Relaxed structures from a DFT study of the etch step (*CH2)2(*O)SiF + H2O(g) → (*CH2)2SiF(OH) + *OH (H2O breaking the Si-O back bond; CH2 in place of two of the site's O neighbours) on α-cristobalite SiO2(101) with 4.9 single silanols per nm²

They can include metastable forms, forms that only their symmetry keeps from distorting, and reference structures, such as a clean host or a free molecule. Many lattices were held, and may come from another functional. Learned potentials proposed many of the starting structures, and made any amorphous part.

A slab (2 C, 1 F, 21 H, 62 O and 32 Si atoms), relaxed in r2SCAN+rVV10 with the first 40 atoms held:
118
Lattice="12.8567 0 0 -2.0524 12.6918 0 0 0 25" pbc="T T F"
H 7.08 2.814 6
H 3.353 5.987 6
H -0.375 9.16 6
H 8.755 12.333 6
H 1.73 0.184 6.474
H 10.859 3.357 6.474
H 7.132 6.53 6.474
H 3.405 9.703 6.474
O 5.86 1.102 7.332
O 2.133 4.275 7.332
O 11.262 7.448 7.332
O 7.535 10.621 7.332
Si 6.589 2.542 7.355
Si 2.862 5.715 7.355
Si -0.866 8.888 7.355
Si 8.264 12.061 7.355
Si 2.254 0.295 7.843
O 9.267 0.518 7.774
Si 11.383 3.467 7.843
O 5.539 3.691 7.774
Si 7.656 6.64 7.843
O 1.812 6.864 7.774
Si 3.929 9.813 7.843
O 10.941 10.037 7.774
O 0 2.816 7.898
O 9.129 5.989 7.898
O 5.402 9.162 7.898
O 1.675 12.335 7.898
Si 5.232 0.017 8.345
O 2.383 1.84 8.29
Si 1.505 3.19 8.345
O 11.512 5.013 8.29
Si 10.634 6.363 8.345
O 7.785 8.186 8.29
Si 6.907 9.536 8.345
O 4.058 11.358 8.29
O 7.806 2.577 8.414
O 4.078 5.75 8.414
O 0.351 8.923 8.414
O 9.481 12.096 8.414
Si 5.377 4.891 8.849
Si 1.652 8.066 8.844
Si 10.778 11.24 8.847
Si 9.099 1.713 8.859
O 10.407 2.668 8.867
O 6.682 5.845 8.866
O 2.953 9.023 8.869
O -0.772 12.191 8.868
O 5.26 0.623 9.844
O 1.567 3.907 9.789
O 10.674 6.998 9.832
O 6.915 10.164 9.831
O 5.186 4.287 10.335
O 1.454 7.475 10.335
O 10.559 10.677 10.345
O 8.879 1.128 10.357
O 0.366 2.129 11.216
Si 4.591 0.439 11.306
Si 0.984 3.618 11.254
O 9.25 5.335 11.263
Si 10.041 6.745 11.292
O 5.589 8.424 11.284
Si 6.316 9.867 11.299
O 1.757 11.701 11.33
O 3.515 1.651 11.529
O -0.137 4.719 11.637
O 11.099 0.741 11.724
O 9.051 7.956 11.668
O 5.266 11.033 11.699
Si 9.583 1.312 11.816
Si 5.747 4.452 11.845
Si 2.014 7.652 11.841
Si -1.724 10.823 11.849
O 7.217 3.784 11.987
O 3.476 7.003 12.009
O -0.272 10.123 11.951
O 9.673 2.901 12.165
Si 12.579 1.071 12.253
Si 8.741 4.217 12.32
O 5.872 6.002 12.25
O 2.136 9.215 12.251
Si 1.236 10.552 12.337
O -1.507 12.374 12.283
O 2.151 3.738 12.364
O 11.217 6.709 12.41
Si 5.014 7.367 12.382
O 7.516 9.938 12.379
H 6.289 1.589 12.506
C 5.828 0.603 12.648
Si 3.394 2.76 12.713
O 4.746 3.638 12.827
Si -0.293 5.884 12.75
O 0.974 6.883 12.82
Si 8.831 9.096 12.805
O 10.111 10.086 12.857
Si 5.168 12.132 12.895
C 8.773 0.375 13.183
H 5.288 0.668 13.603
H 7.474 12.373 13.573
O -0.178 1.677 13.769
O 8.781 4.78 13.84
H 12.315 2.557 13.928
O 5.22 7.938 13.87
O 1.389 11.028 13.891
H 8.551 1.087 13.99
O 3.111 2.015 14.136
O -0.483 5.123 14.185
H 9.59 5.188 14.163
H 1.06 11.895 14.15
O 8.639 8.463 14.279
F 4.88 11.31 14.252
H 2.178 1.977 14.384
H 4.472 8.369 14.357
H 7.751 8.143 14.482
H 2.583 9.58 14.821
H -0.141 5.567 14.965
O 3.343 9.208 15.293
H 3.896 9.986 15.434

A slab (2 C, 1 F, 21 H, 62 O and 32 Si atoms), relaxed in r2SCAN+rVV10 with the first 40 atoms held:
118
Lattice="12.8567 0 0 -2.0524 12.6918 0 0 0 25" pbc="T T F"
H 7.08 2.814 6
H 3.353 5.987 6
H -0.375 9.16 6
H 8.755 12.333 6
H 1.73 0.184 6.474
H 10.859 3.357 6.474
H 7.132 6.53 6.474
H 3.405 9.703 6.474
O 5.86 1.102 7.332
O 2.133 4.275 7.332
O 11.262 7.448 7.332
O 7.535 10.621 7.332
Si 6.589 2.542 7.355
Si 2.862 5.715 7.355
Si -0.866 8.888 7.355
Si 8.264 12.061 7.355
Si 2.254 0.295 7.843
O 9.267 0.518 7.774
Si 11.383 3.467 7.843
O 5.539 3.691 7.774
Si 7.656 6.64 7.843
O 1.812 6.864 7.774
Si 3.929 9.813 7.843
O 10.941 10.037 7.774
O 0 2.816 7.898
O 9.129 5.989 7.898
O 5.402 9.162 7.898
O 1.675 12.335 7.898
Si 5.232 0.017 8.345
O 2.383 1.84 8.29
Si 1.505 3.19 8.345
O 11.512 5.013 8.29
Si 10.634 6.363 8.345
O 7.785 8.186 8.29
Si 6.907 9.536 8.345
O 4.058 11.358 8.29
O 7.806 2.577 8.414
O 4.078 5.75 8.414
O 0.351 8.923 8.414
O 9.481 12.096 8.414
Si 1.651 8.068 8.845
Si 10.781 11.242 8.846
Si 9.094 1.709 8.869
O 10.406 2.664 8.869
Si 5.377 4.894 8.852
O 6.685 5.843 8.867
O 2.956 9.019 8.869
O -0.772 12.195 8.866
O 5.257 0.623 9.848
O 1.542 3.908 9.787
O 10.642 6.97 9.845
O 6.989 10.151 9.825
O 1.435 7.505 10.345
O 10.599 10.674 10.346
O 8.837 1.13 10.364
O 5.163 4.343 10.357
O 0.222 2.164 11.177
Si 0.886 3.634 11.222
O 5.586 8.329 11.185
Si 6.266 9.803 11.214
Si 4.584 0.488 11.314
O 9.233 5.283 11.297
Si 9.989 6.717 11.298
O 5.107 10.919 11.394
O 1.783 11.729 11.385
O 3.453 1.674 11.466
O -0.207 4.773 11.574
O 8.982 7.927 11.65
O 10.993 0.752 11.804
Si 9.449 1.254 11.869
Si 5.655 4.479 11.894
Si 1.965 7.686 11.861
Si 11.089 10.865 11.874
O 3.428 7.041 12.035
O 7.126 3.828 12.054
O -0.301 10.217 12.094
H 4.517 10.74 12.144
Si 12.483 1.117 12.26
O 9.501 2.831 12.294
O 2.095 9.246 12.288
O -1.594 12.425 12.288
H 6.255 1.761 12.404
O 2.027 3.726 12.358
Si 8.662 4.211 12.382
O 5.776 6.004 12.394
O 11.16 6.731 12.425
Si 4.973 7.397 12.365
O 7.393 9.863 12.38
Si 1.233 10.609 12.411
C 5.729 0.847 12.712
Si 3.283 2.755 12.673
Si -0.347 5.9 12.727
O 4.608 3.669 12.823
O 0.917 6.902 12.82
Si 8.762 9.08 12.777
O 10.012 10.111 12.81
H 7.12 11.885 13.007
C 8.733 0.178 13.197
H 5.065 1.182 13.522
Si 4.928 12.649 13.709
O -0.208 1.756 13.758
O 5.19 8.094 13.814
H 12.317 2.651 13.91
O 8.727 4.844 13.874
H 4.996 9.034 13.947
O 1.493 11.123 13.946
O 4.479 11.056 13.968
H 9.253 0.548 14.095
O 2.971 1.973 14.074
O -0.528 5.08 14.133
H 9.571 5.179 14.192
H 1.14 11.987 14.189
H 2.03 1.94 14.297
O 8.64 8.46 14.265
H 3.554 10.99 14.269
H 7.814 8.008 14.47
H -0.187 5.485 14.934
F 6.865 0.629 15.162

A slab (2 C, 1 F, 21 H, 62 O and 32 Si atoms), relaxed in r2SCAN+rVV10 with the first 40 atoms held:
118
Lattice="12.8567 0 0 -2.0524 12.6918 0 0 0 25" pbc="T T F"
H 7.08 2.814 6
H 3.353 5.987 6
H -0.375 9.16 6
H 8.755 12.333 6
H 1.73 0.184 6.474
H 10.859 3.357 6.474
H 7.132 6.53 6.474
H 3.405 9.703 6.474
O 5.86 1.102 7.332
O 2.133 4.275 7.332
O 11.262 7.448 7.332
O 7.535 10.621 7.332
Si 6.589 2.542 7.355
Si 2.862 5.715 7.355
Si -0.866 8.888 7.355
Si 8.264 12.061 7.355
Si 2.254 0.295 7.843
O 9.267 0.518 7.774
Si 11.383 3.467 7.843
O 5.539 3.691 7.774
Si 7.656 6.64 7.843
O 1.812 6.864 7.774
Si 3.929 9.813 7.843
O 10.941 10.037 7.774
O 0 2.816 7.898
O 9.129 5.989 7.898
O 5.402 9.162 7.898
O 1.675 12.335 7.898
Si 5.232 0.017 8.345
O 2.383 1.84 8.29
Si 1.505 3.19 8.345
O 11.512 5.013 8.29
Si 10.634 6.363 8.345
O 7.785 8.186 8.29
Si 6.907 9.536 8.345
O 4.058 11.358 8.29
O 7.806 2.577 8.414
O 4.078 5.75 8.414
O 0.351 8.923 8.414
O 9.481 12.096 8.414
Si 1.648 8.065 8.849
Si 10.779 11.239 8.849
Si 9.101 1.714 8.86
O 10.408 2.669 8.867
Si 5.379 4.892 8.854
O 6.68 5.85 8.866
O 2.957 9.015 8.869
O -0.773 12.191 8.866
O 5.255 0.62 9.845
O 1.58 3.919 9.782
O 10.675 7.014 9.819
O 6.913 10.141 9.842
O 1.415 7.487 10.339
O 10.558 10.671 10.344
O 8.886 1.139 10.363
O 5.206 4.314 10.357
O 0.357 2.126 11.154
Si 0.955 3.624 11.229
O 9.172 5.371 11.201
Si 4.556 0.405 11.292
Si 9.998 6.763 11.254
O 5.535 8.443 11.32
Si 6.284 9.879 11.301
O 1.737 11.663 11.285
O 3.473 1.616 11.51
O -0.167 4.73 11.581
O 9.011 7.987 11.605
O 5.251 11.067 11.666
O 11.076 0.809 11.801
Si 9.556 1.359 11.835
Si 5.692 4.477 11.895
Si 1.919 7.653 11.866
Si -1.751 10.84 11.858
O 3.391 7.009 12.026
O -0.308 10.143 12.008
O 7.179 3.875 12.122
Si 12.582 1.114 12.247
O 9.62 2.953 12.158
Si 8.73 4.287 12.327
O 5.769 6.028 12.334
O 2.064 9.204 12.299
O -1.538 12.397 12.256
O 2.106 3.727 12.361
O 11.153 6.73 12.387
Si 4.91 7.395 12.39
O 7.459 9.94 12.414
Si 1.208 10.582 12.377
H 6.228 1.592 12.508
C 5.788 0.596 12.643
Si 3.332 2.721 12.69
Si -0.388 5.855 12.732
O 4.675 3.621 12.825
O 0.887 6.846 12.822
Si 8.792 9.092 12.769
O 10.044 10.114 12.844
Si 5.147 12.148 12.877
C 8.73 0.416 13.187
H 5.26 0.628 13.604
H 7.439 12.43 13.59
O -0.191 1.828 13.716
O 8.958 4.935 13.806
O 1.36 11.254 13.841
O 4.92 8.037 13.888
H 8.483 1.122 13.991
H 0.687 1.798 14.126
O 2.919 1.975 14.086
H 9.873 4.92 14.126
O -0.741 5.114 14.141
H 3.134 1.037 14.174
H -0.419 4.21 14.246
O 8.488 8.375 14.193
F 4.886 11.292 14.22
H 8.82 7.48 14.328
H 5.778 8.25 14.275
H 1.841 10.684 14.502
H 3.277 9.031 14.872
O 2.89 9.733 15.418
H 3.627 10.349 15.506

A slab (2 C, 1 F, 21 H, 62 O and 32 Si atoms), relaxed in r2SCAN+rVV10 with the first 40 atoms held:
118
Lattice="12.8567 0 0 -2.0524 12.6918 0 0 0 25" pbc="T T F"
H 7.08 2.814 6
H 3.353 5.987 6
H -0.375 9.16 6
H 8.755 12.333 6
H 1.73 0.184 6.474
H 10.859 3.357 6.474
H 7.132 6.53 6.474
H 3.405 9.703 6.474
O 5.86 1.102 7.332
O 2.133 4.275 7.332
O 11.262 7.448 7.332
O 7.535 10.621 7.332
Si 6.589 2.542 7.355
Si 2.862 5.715 7.355
Si -0.866 8.888 7.355
Si 8.264 12.061 7.355
Si 2.254 0.295 7.843
O 9.267 0.518 7.774
Si 11.383 3.467 7.843
O 5.539 3.691 7.774
Si 7.656 6.64 7.843
O 1.812 6.864 7.774
Si 3.929 9.813 7.843
O 10.941 10.037 7.774
O 0 2.816 7.898
O 9.129 5.989 7.898
O 5.402 9.162 7.898
O 1.675 12.335 7.898
Si 5.232 0.017 8.345
O 2.383 1.84 8.29
Si 1.505 3.19 8.345
O 11.512 5.013 8.29
Si 10.634 6.363 8.345
O 7.785 8.186 8.29
Si 6.907 9.536 8.345
O 4.058 11.358 8.29
O 7.806 2.577 8.414
O 4.078 5.75 8.414
O 0.351 8.923 8.414
O 9.481 12.096 8.414
Si 1.648 8.064 8.847
Si 10.78 11.24 8.846
Si 9.101 1.713 8.859
O 10.407 2.668 8.867
Si 5.377 4.892 8.852
O 6.68 5.848 8.866
O 2.955 9.017 8.87
O -0.772 12.192 8.866
O 5.262 0.627 9.843
O 1.591 3.926 9.777
O 10.658 7.005 9.826
O 6.91 10.138 9.845
O 5.193 4.303 10.349
O 1.415 7.478 10.334
O 10.573 10.673 10.342
O 8.896 1.125 10.36
O 0.368 2.136 11.141
Si 0.968 3.632 11.224
Si 4.577 0.414 11.292
O 9.191 5.381 11.263
Si 10.017 6.774 11.286
O 5.553 8.428 11.328
Si 6.307 9.858 11.314
O 1.772 11.664 11.294
O 3.483 1.61 11.524
O -0.151 4.735 11.582
O 9.044 8.005 11.652
O 5.264 11.04 11.696
O 11.099 0.793 11.789
Si 9.58 1.35 11.825
Si -1.716 10.854 11.845
Si 5.709 4.462 11.877
Si 1.95 7.631 11.85
O 3.419 6.98 11.985
O -0.275 10.143 11.989
O 9.64 2.942 12.138
O 7.187 3.826 12.061
Si 12.604 1.115 12.231
O -1.489 12.413 12.231
Si 8.724 4.259 12.337
O 5.808 6.008 12.315
O 2.105 9.189 12.272
O 2.121 3.731 12.355
O 11.196 6.738 12.391
Si 4.935 7.367 12.395
O 7.49 9.934 12.412
Si 1.244 10.558 12.352
H 6.265 1.601 12.481
C 5.818 0.609 12.632
Si 3.346 2.731 12.691
Si -0.356 5.856 12.742
O 4.693 3.619 12.824
O 0.925 6.844 12.827
Si 8.842 9.129 12.806
O 10.089 10.157 12.85
Si 5.171 12.155 12.871
C 8.76 0.406 13.185
H 5.3 0.661 13.597
H 7.467 12.415 13.582
O -0.177 1.825 13.703
O 1.399 11.213 13.836
O 8.841 4.823 13.853
O 5.068 7.94 13.901
H 8.521 1.117 13.988
H 0.706 1.821 14.104
O 2.927 1.997 14.094
H 3.153 1.063 14.189
H -0.452 4.172 14.2
O -0.664 5.113 14.156
H 9.721 5.051 14.176
F 4.877 11.331 14.244
H 4.317 8.396 14.318
O 8.724 8.496 14.288
H 7.937 7.976 14.478
H 1.817 10.623 14.49
H 3.844 10.244 15.174
O 3.162 9.558 15.278
H 3.122 9.35 16.217

A slab (2 C, 1 F, 21 H, 62 O and 32 Si atoms), relaxed in r2SCAN+rVV10 with the first 40 atoms held:
118
Lattice="12.8567 0 0 -2.0524 12.6918 0 0 0 25" pbc="T T F"
H 7.08 2.814 6
H 3.353 5.987 6
H -0.375 9.16 6
H 8.755 12.333 6
H 1.73 0.184 6.474
H 10.859 3.357 6.474
H 7.132 6.53 6.474
H 3.405 9.703 6.474
O 5.86 1.102 7.332
O 2.133 4.275 7.332
O 11.262 7.448 7.332
O 7.535 10.621 7.332
Si 6.589 2.542 7.355
Si 2.862 5.715 7.355
Si -0.866 8.888 7.355
Si 8.264 12.061 7.355
Si 2.254 0.295 7.843
O 9.267 0.518 7.774
Si 11.383 3.467 7.843
O 5.539 3.691 7.774
Si 7.656 6.64 7.843
O 1.812 6.864 7.774
Si 3.929 9.813 7.843
O 10.941 10.037 7.774
O 0 2.816 7.898
O 9.129 5.989 7.898
O 5.402 9.162 7.898
O 1.675 12.335 7.898
Si 5.232 0.017 8.345
O 2.383 1.84 8.29
Si 1.505 3.19 8.345
O 11.512 5.013 8.29
Si 10.634 6.363 8.345
O 7.785 8.186 8.29
Si 6.907 9.536 8.345
O 4.058 11.358 8.29
O 7.806 2.577 8.414
O 4.078 5.75 8.414
O 0.351 8.923 8.414
O 9.481 12.096 8.414
Si 5.378 4.893 8.846
Si 1.652 8.065 8.85
Si 10.778 11.241 8.848
Si 9.099 1.711 8.862
O 10.408 2.666 8.867
O 6.682 5.847 8.867
O 2.953 9.023 8.869
O -0.772 12.191 8.867
O 5.235 0.636 9.841
O 1.589 3.908 9.787
O 10.661 7.004 9.827
O 6.925 10.167 9.826
O 5.187 4.289 10.333
O 1.463 7.477 10.344
O 10.566 10.68 10.347
O 8.88 1.126 10.361
O 0.359 2.132 11.177
Si 0.971 3.625 11.238
Si 4.576 0.433 11.304
O 9.248 5.363 11.295
Si 10.039 6.774 11.298
O 5.556 8.455 11.278
Si 6.303 9.888 11.286
O 1.76 11.688 11.324
O 3.473 1.623 11.565
O -0.135 4.742 11.595
O 5.259 11.07 11.646
O 9.049 7.99 11.666
O 11.084 0.763 11.76
Si 9.563 1.322 11.831
Si 5.745 4.485 11.84
Si 1.995 7.646 11.864
Si -1.733 10.841 11.855
O 7.207 3.817 12.012
O -0.285 10.141 11.988
O 3.467 7.02 12.054
Si 12.574 1.096 12.237
O 9.644 2.911 12.166
O 5.868 6.035 12.235
Si 8.737 4.238 12.345
O 2.107 9.209 12.276
O -1.505 12.398 12.268
H 6.304 1.609 12.433
O 2.127 3.728 12.368
O 11.233 6.762 12.392
Si 5.01 7.399 12.389
O 7.493 9.959 12.376
Si 1.231 10.559 12.355
C 5.833 0.634 12.619
Si 3.39 2.776 12.696
Si -0.324 5.873 12.748
O 4.721 3.683 12.818
O 0.963 6.856 12.835
Si 8.812 9.124 12.805
O 10.085 10.127 12.86
Si 5.147 12.134 12.871
C 8.752 0.367 13.192
H 5.318 0.729 13.583
H 7.458 12.366 13.573
O -0.256 1.799 13.718
O 8.789 4.783 13.869
O 5.266 7.96 13.874
O 1.41 11.084 13.893
H 8.533 1.073 14.005
O 3.112 2.006 14.123
H 1.073 11.959 14.112
H 0.566 1.679 14.208
H -0.506 4.179 14.178
O -0.602 5.139 14.172
H 9.62 5.131 14.211
F 4.779 11.269 14.176
O 8.614 8.494 14.278
H 4.538 8.397 14.385
H 7.721 8.189 14.484
H 3.375 2.475 14.92
H 3.087 9.964 14.873
H 2.423 8.63 15.193
O 3.269 9.087 15.241

A slab (2 C, 1 F, 21 H, 62 O and 32 Si atoms), relaxed in r2SCAN+rVV10 with the first 40 atoms held:
118
Lattice="12.8567 0 0 -2.0524 12.6918 0 0 0 25" pbc="T T F"
H 7.08 2.814 6
H 3.353 5.987 6
H -0.375 9.16 6
H 8.755 12.333 6
H 1.73 0.184 6.474
H 10.859 3.357 6.474
H 7.132 6.53 6.474
H 3.405 9.703 6.474
O 5.86 1.102 7.332
O 2.133 4.275 7.332
O 11.262 7.448 7.332
O 7.535 10.621 7.332
Si 6.589 2.542 7.355
Si 2.862 5.715 7.355
Si -0.866 8.888 7.355
Si 8.264 12.061 7.355
Si 2.254 0.295 7.843
O 9.267 0.518 7.774
Si 11.383 3.467 7.843
O 5.539 3.691 7.774
Si 7.656 6.64 7.843
O 1.812 6.864 7.774
Si 3.929 9.813 7.843
O 10.941 10.037 7.774
O 0 2.816 7.898
O 9.129 5.989 7.898
O 5.402 9.162 7.898
O 1.675 12.335 7.898
Si 5.232 0.017 8.345
O 2.383 1.84 8.29
Si 1.505 3.19 8.345
O 11.512 5.013 8.29
Si 10.634 6.363 8.345
O 7.785 8.186 8.29
Si 6.907 9.536 8.345
O 4.058 11.358 8.29
O 7.806 2.577 8.414
O 4.078 5.75 8.414
O 0.351 8.923 8.414
O 9.481 12.096 8.414
Si 1.649 8.064 8.849
Si 10.779 11.24 8.85
Si 9.1 1.713 8.863
O 10.408 2.669 8.868
Si 5.378 4.893 8.853
O 6.681 5.849 8.866
O 2.955 9.017 8.869
O -0.773 12.192 8.865
O 5.245 0.629 9.842
O 1.573 3.916 9.783
O 10.67 7.012 9.82
O 6.922 10.147 9.837
O 1.431 7.472 10.337
O 10.559 10.674 10.347
O 8.882 1.146 10.369
O 5.201 4.32 10.358
O 0.315 2.151 11.165
Si 0.935 3.641 11.228
O 9.169 5.372 11.209
Si 4.528 0.432 11.281
Si 9.988 6.77 11.255
O 5.506 8.462 11.293
Si 6.263 9.896 11.283
O 1.682 11.704 11.273
O 3.46 1.659 11.493
O -0.172 4.767 11.571
O 8.996 7.995 11.594
O 5.234 11.092 11.616
O 11.047 0.816 11.843
Si 9.523 1.357 11.856
Si 5.678 4.499 11.896
Si 1.915 7.679 11.866
Si 11.084 10.856 11.867
O -0.331 10.163 12.049
O 7.161 3.894 12.134
O 3.382 7.04 12.084
O 9.588 2.951 12.186
O 2.053 9.241 12.246
Si 12.558 1.132 12.264
Si 8.714 4.297 12.339
O 5.762 6.052 12.323
O -1.563 12.415 12.258
O 2.08 3.747 12.367
O 11.138 6.748 12.394
Si 4.913 7.425 12.393
O 7.426 9.941 12.41
Si 1.193 10.61 12.371
H 6.206 1.596 12.508
C 5.755 0.603 12.635
Si 3.315 2.749 12.686
Si -0.394 5.883 12.73
O 4.653 3.655 12.829
O 0.87 6.892 12.828
Si 8.764 9.099 12.758
O 10.01 10.13 12.841
Si 5.099 12.134 12.863
C 8.682 0.402 13.195
H 5.232 0.628 13.599
H 7.391 12.417 13.598
O -0.192 1.845 13.732
O 8.941 4.961 13.813
O 1.392 11.27 13.836
O 4.992 8.084 13.884
H 8.431 1.104 14.002
H 0.696 1.821 14.121
O 2.9 1.996 14.077
H 9.855 4.943 14.134
O -0.721 5.134 14.141
H 3.155 1.071 14.189
H -0.423 4.218 14.219
H 5.87 8.303 14.223
O 8.461 8.369 14.178
F 4.793 11.226 14.151
H 8.761 7.46 14.289
H 1.862 10.679 14.479
H 3.563 9.266 14.828
O 2.763 9.504 15.324
H 2.311 8.666 15.471

A slab (2 C, 1 F, 21 H, 62 O and 32 Si atoms), relaxed in r2SCAN+rVV10 with the first 40 atoms held:
118
Lattice="12.8567 0 0 -2.0524 12.6918 0 0 0 25" pbc="T T F"
H 7.08 2.814 6
H 3.353 5.987 6
H -0.375 9.16 6
H 8.755 12.333 6
H 1.73 0.184 6.474
H 10.859 3.357 6.474
H 7.132 6.53 6.474
H 3.405 9.703 6.474
O 5.86 1.102 7.332
O 2.133 4.275 7.332
O 11.262 7.448 7.332
O 7.535 10.621 7.332
Si 6.589 2.542 7.355
Si 2.862 5.715 7.355
Si -0.866 8.888 7.355
Si 8.264 12.061 7.355
Si 2.254 0.295 7.843
O 9.267 0.518 7.774
Si 11.383 3.467 7.843
O 5.539 3.691 7.774
Si 7.656 6.64 7.843
O 1.812 6.864 7.774
Si 3.929 9.813 7.843
O 10.941 10.037 7.774
O 0 2.816 7.898
O 9.129 5.989 7.898
O 5.402 9.162 7.898
O 1.675 12.335 7.898
Si 5.232 0.017 8.345
O 2.383 1.84 8.29
Si 1.505 3.19 8.345
O 11.512 5.013 8.29
Si 10.634 6.363 8.345
O 7.785 8.186 8.29
Si 6.907 9.536 8.345
O 4.058 11.358 8.29
O 7.806 2.577 8.414
O 4.078 5.75 8.414
O 0.351 8.923 8.414
O 9.481 12.096 8.414
Si 9.095 1.709 8.87
O 10.404 2.662 8.873
Si 5.378 4.895 8.854
O 6.681 5.85 8.864
Si 1.649 8.065 8.852
O 2.954 9.021 8.864
Si 10.782 11.24 8.852
O -0.772 12.194 8.863
O 1.549 3.932 9.773
O 10.641 7.001 9.826
O 6.973 10.171 9.818
O 5.281 0.601 9.858
O 1.436 7.496 10.348
O 8.819 1.107 10.364
O 5.194 4.342 10.361
O 10.603 10.675 10.354
H 5.228 11.844 10.766
O 0.226 2.198 11.135
Si 0.865 3.68 11.202
O 9.151 5.36 11.242
O 5.422 8.506 11.194
Si 6.215 9.916 11.213
Si 4.545 0.5 11.311
Si 9.947 6.773 11.261
O 1.713 11.762 11.346
O 3.449 1.723 11.442
O 5.16 11.139 11.423
O -0.229 4.824 11.526
O 8.946 8.002 11.577
O 10.974 0.849 11.829
Si 9.426 1.315 11.88
Si 5.625 4.563 11.909
Si 1.885 7.717 11.889
Si 11.053 10.906 11.895
O 3.357 7.101 12.134
Si 12.477 1.188 12.248
O 9.448 2.905 12.22
O 7.095 3.959 12.189
O -0.349 10.278 12.188
H 6.289 1.749 12.274
O 1.998 3.777 12.348
O 5.734 6.126 12.304
O 2.014 9.282 12.261
O -1.639 12.475 12.256
Si 8.661 4.302 12.383
O 11.096 6.794 12.401
Si 4.895 7.501 12.363
O 7.33 9.926 12.385
Si 1.201 10.671 12.438
Si 3.254 2.803 12.648
C 5.732 0.883 12.661
Si -0.438 5.915 12.716
Si 8.698 9.117 12.729
O 4.554 3.76 12.819
O 0.828 6.917 12.82
O 9.934 10.163 12.807
H 7.155 11.985 13.08
C 8.719 0.261 13.225
H 5.127 1.328 13.463
Si 6.952 -0.001 13.72
O -0.269 1.918 13.708
O 8.934 4.96 13.845
O 5.095 8.27 13.789
H 4.701 10.361 13.905
O 1.433 11.297 13.922
O 2.823 2.036 14.027
H 9.202 0.689 14.118
H 0.615 1.879 14.104
O -0.776 5.137 14.106
H 3.122 1.133 14.189
H -0.453 4.23 14.194
H 9.853 4.937 14.152
H 5.98 8.23 14.18
O 8.374 8.409 14.155
O 4.37 11.216 14.208
H 2.342 11.19 14.256
H 8.807 7.574 14.363
F 6.827 0.826 15.096

A slab (2 C, 1 F, 21 H, 62 O and 32 Si atoms), relaxed in r2SCAN+rVV10 with the first 40 atoms held:
118
Lattice="12.8567 0 0 -2.0524 12.6918 0 0 0 25" pbc="T T F"
H 7.08 2.814 6
H 3.353 5.987 6
H -0.375 9.16 6
H 8.755 12.333 6
H 1.73 0.184 6.474
H 10.859 3.357 6.474
H 7.132 6.53 6.474
H 3.405 9.703 6.474
O 5.86 1.102 7.332
O 2.133 4.275 7.332
O 11.262 7.448 7.332
O 7.535 10.621 7.332
Si 6.589 2.542 7.355
Si 2.862 5.715 7.355
Si -0.866 8.888 7.355
Si 8.264 12.061 7.355
Si 2.254 0.295 7.843
O 9.267 0.518 7.774
Si 11.383 3.467 7.843
O 5.539 3.691 7.774
Si 7.656 6.64 7.843
O 1.812 6.864 7.774
Si 3.929 9.813 7.843
O 10.941 10.037 7.774
O 0 2.816 7.898
O 9.129 5.989 7.898
O 5.402 9.162 7.898
O 1.675 12.335 7.898
Si 5.232 0.017 8.345
O 2.383 1.84 8.29
Si 1.505 3.19 8.345
O 11.512 5.013 8.29
Si 10.634 6.363 8.345
O 7.785 8.186 8.29
Si 6.907 9.536 8.345
O 4.058 11.358 8.29
O 7.806 2.577 8.414
O 4.078 5.75 8.414
O 0.351 8.923 8.414
O 9.481 12.096 8.414
Si 10.781 11.241 8.848
Si 9.095 1.709 8.87
O 10.406 2.665 8.869
Si 5.379 4.894 8.852
O 6.683 5.846 8.866
Si 1.652 8.065 8.852
O 2.956 9.019 8.868
O -0.772 12.193 8.866
O 5.24 0.631 9.844
O 1.551 3.92 9.781
O 10.644 6.989 9.832
O 6.963 10.153 9.826
O 10.588 10.67 10.347
O 8.845 1.139 10.371
O 5.185 4.333 10.359
O 1.454 7.499 10.354
O 0.239 2.17 11.145
Si 0.872 3.654 11.209
O 9.179 5.318 11.249
O 5.517 8.357 11.18
Si 6.205 9.827 11.202
Si 4.562 0.482 11.307
Si 9.96 6.74 11.268
O 5.06 10.96 11.374
O 1.792 11.71 11.37
O 3.417 1.654 11.477
O -0.22 4.795 11.542
O 8.948 7.957 11.594
O 10.991 0.816 11.846
Si 9.445 1.295 11.879
Si 5.636 4.496 11.906
Si 1.911 7.694 11.896
Si 11.055 10.88 11.881
H 4.332 10.718 11.962
O 7.114 3.89 12.145
O 3.383 7.083 12.146
O -0.34 10.243 12.133
H 6.342 1.717 12.212
Si 12.494 1.158 12.258
O 9.48 2.875 12.281
O 2.037 9.259 12.293
O -1.621 12.442 12.267
O 2.007 3.746 12.357
Si 8.668 4.264 12.383
O 5.744 6.034 12.372
O 11.112 6.769 12.407
Si 4.937 7.425 12.379
O 7.337 9.901 12.367
Si 1.196 10.638 12.435
C 5.76 0.893 12.647
Si 3.248 2.756 12.662
Si -0.421 5.893 12.726
Si 8.7 9.094 12.722
O 4.569 3.684 12.812
O 0.849 6.894 12.82
O 9.947 10.129 12.801
H 7.119 11.921 12.982
C 8.733 0.207 13.199
H 5.182 1.389 13.437
Si 6.97 0.004 13.693
O -0.248 1.883 13.72
O 8.886 4.948 13.846
O 5.162 8.208 13.797
O 1.354 11.269 13.93
O 4.299 11.183 13.972
H 9.261 0.563 14.098
H 0.64 1.853 14.11
O 2.828 2.009 14.057
O -0.744 5.126 14.125
H 6.066 8.159 14.144
H 3.094 1.091 14.192
H -0.434 4.214 14.206
H 9.792 4.912 14.186
O 8.365 8.403 14.159
H 4.82 10.416 14.244
H 2.255 11.178 14.28
H 8.797 7.568 14.369
F 6.869 0.733 15.122
